At the HSE06 level, an O vacancy near the interface of amorphous HfO2 on amorphous InGaZn4O7 (2.7 Å into the amorphous InGaZn4O7 from interface 1, total charge +1, reaction: H in the O vacancy → the vacancy + H on a nearby anion) (remark: one path at one site in one model; not checked against measurements) shows a reverse activation energy of 1.06 eV. At the LAK on r²SCAN geometries level, an O atom (of a hydroxyl; neighbours Zn at 2.08 Å (which has 5 O), In at 2.29 Å (4 O); H at 0.967 Å; 0.97 Å from the defect) at interstitial H (charge -1; as a hydroxyl; nearest metals Zn at 2.5 Å, In at 2.7 Å, Ga at 2.7 Å, Ga at 2.9 Å and Ga at 3.0 Å) in amorphous In-Ga-Zn-O (In:Ga:Zn = 2:1:2) (remark: such values missed their lab check; a learned potential made the glass; it may ionize in a larger cell; metals trap two of the electrons, and in HSE06 such forms are almost never as stable as charge +1; includes a lasting rearrangement of the glass) shows a ¹⁷O C_Q of -7.31 MHz and a quadrupolar asymmetry parameter η_Q of 0.26. At the rev-vdW-DF2 level, SiH3 adsorbed on Ni-terminated δ-Ni2Si(100) (axes b < a < c) precovered with 1.9 (EtCp) per nm² (1.57 nm² cell) shows a net charge of the adsorbed species by Bader analysis of 0.01 e, an adsorbate-induced work function change of 0.10 eV and an ω_max of the adsorbate (harmonic) of 2066 cm-1. At the ωB97X-D3(BJ) level, gaseous SnFBr (name: bromofluorotin) shows a ZPE correction of 0.062 eV.